Calculated properties

Q: What does LDA give for the point defect Te_Br in a sheet of nickel bromide (NiBr2) (1/24 substitution) (remark: doubtful)?
A: The electron work function is 5.61 eV.

Q: What does PBEsol give for the (010) facet of orthorhombic TaWMoP3 (Amm2) (9.7 Å thick film)?
A: The electron work function is 4.51 eV.

Task: estimate the PBE result for the (111) facet of L12 AuPd3 (11.3 Å thick film).
Answer: electron work function 5.29 eV

Task: estimate the PBE result for the (110) facet of cubic PbGe (F-43m) (9.1 Å thick film).
Answer: electron work function 4.30 eV